Simulation summary

PBE predicts that the B2 cesium hydride(110) surface (10.9 Å film) has a γ_surf of 0.15 J/m^2. r²SCAN predicts that the (11-20) surface of SiC3 (space group R3m) (5.6 Å film) (remark: doubtful: it includes the strain energy of another functional's geometry) has a γ_surf of 1.33 J/m^2. SevenNet-l3i5 (machine-learned potential) predicts that the (001) surface of LiAlO2 (space group P41212) (9.4 Å film) has a γ_surf of 1.59 J/m^2. PET-OMat-S (machine-learned potential) predicts that the TlBS₃(010) surface (space group P2₁/c) (17.6 Å film) has a γ_surf of 0.02 J/m^2. PET-MAD-S 1.6 (machine-learned potential) gives the phi-AgIn₂(101) surface (space group I4/mcm) (11.2 Å film) a γ_surf of 0.56 J/m^2. PBE+D3 predicts that the InBPSb(112̄0) surface (space group P3m1) (5.9 Å film) (remark: doubtful: it includes the strain energy of another functional's geometry) has a γ_surf of 0.68 J/m^2. PET-MAD-S 1.6 (machine-learned potential) predicts that the marcasite-type ruthenium diantimonide(010) surface (10.0 Å film) has a γ_surf of 1.25 J/m^2. PBE+D3(BJ) predicts that the (100) surface of Li2Mg (space group Cmcm) (9.8 Å film) (remark: doubtful: it includes the strain energy of another functional's geometry) has a γ_surf of 0.79 J/m^2. AM05 gives the OsPtO₄(010) surface (space group Cmmm) (12.9 Å film) (remark: doubtful: it includes the strain energy of another functional's geometry) a γ_surf of 0.95 J/m^2. PBE predicts that the (110) surface of Fe2CoNi (space group P4/mmm) (6.1 Å film) has a γ_surf of 2.31 J/m^2. PBE gives the NiRu(101) surface (space group P4/mmm) (17.0 Å film) a γ_surf of 2.00 J/m^2. PBE predicts that the Li₂LuIn(110) surface (space group Fm3̄m) (4.8 Å film) has a γ_surf of 0.74 J/m^2. MACE-MPA-0 (machine-learned potential) predicts that the Pb₃S₂Se(112̄0) surface (space group P3̄m1) (8.4 Å film) has a γ_surf of 0.21 J/m^2. PET-OMat-S (machine-learned potential) gives the B1 lanthanum monotelluride(001) surface (13.0 Å film) a γ_surf of 0.34 J/m^2. PBE predicts that the (001) surface of orthorhombic-I HfO2 (space group Pbca) (15.1 Å film) (remark: doubtful: it includes the strain energy of another functional's geometry) has a γ_surf of 1.68 J/m^2. PBE predicts that the δ-titanium nitride(110) surface (5.9 Å film) (remark: doubtful: it includes the strain energy of another functional's geometry) has a γ_surf of 2.70 J/m^2. PBE+D3 predicts that the monoclinic GaAlO₃(100) surface (17.7 Å film) (remark: doubtful: it includes the strain energy of another functional's geometry) has a γ_surf of 0.70 J/m^2. PET-OMat-S (machine-learned potential) predicts that the (11-20) surface of In2GaSb3 (space group P3m1) (9.0 Å film) has a γ_surf of 0.35 J/m^2. r²SCAN gives the RuIr(101̄0) surface (space group P3̄m1) (9.4 Å film) a γ_surf of 3.02 J/m^2. LDA predicts that the alpha-copper indium diselenide(110) surface (6.1 Å film) (remark: doubtful: it includes the strain energy of another functional's geometry) has a γ_surf of 0.50 J/m^2. PET-MAD-S 1.6 (machine-learned potential) predicts that the zinc blende cadmium selenide(110) surface (11.0 Å film) has a γ_surf of 0.37 J/m^2. MACE-MPA-0 (machine-learned potential) predicts that the IrRh₂(112̄0) surface (space group P3̄m1) (6.8 Å film) has a γ_surf of 2.59 J/m^2. optB88-vdW predicts that the HfNbN₂(001) surface (space group Pmmn) (5.3 Å film) (remark: doubtful: it includes the strain energy of another functional's geometry) has a γ_surf of 2.46 J/m^2. PBEsol gives the CuYOS(112̄0) surface (space group R3m) (5.7 Å film) a γ_surf of 0.97 J/m^2. PBEsol predicts that the α-iron(111) surface (8.1 Å film) has a γ_surf of 3.19 J/m^2. Experimentally, Fe (Im-3m) has a mean surface energy of 2 J/m² (rounded value). PBEsol predicts that the SrCuFeO₃(010) surface (space group Amm2) (5.9 Å film) has a γ_surf of 0.83 J/m^2. MACE-MPA-0+D3(BJ) (machine-learned potential) gives the (001) surface of Ga2Al2GeO8 (space group C2/m) (22.9 Å film) a γ_surf of 1.51 J/m^2. r²SCAN+D3(BJ) gives the rutile tin dioxide(101) surface (space group P4₂/mnm) (10.8 Å film) a γ_surf of 1.92 J/m^2. optB88-vdW gives the (110) facet of In (indium) (space group Im3̄m) (8.1 Å film) a γ_surf of 0.43 J/m^2. When In (phase not stated) is measured, the mean surface energy is 0.674 J/m² (high temperature, printed temperature unit doubtful). PBE gives the TiTaAl₄(010) surface (space group Amm2) (3.9 Å film) a γ_surf of 1.82 J/m^2. PBEsol+D3 gives the ordered InP₀.₅As₀.₅(112̄0) surface (space group R3m) (10.7 Å film) (remark: doubtful: it includes the strain energy of another functional's geometry) a γ_surf of 0.74 J/m^2. r²SCAN predicts that the W₂MoSi₆(100) surface (space group C2/m) (7.8 Å film) has a γ_surf of 2.56 J/m^2.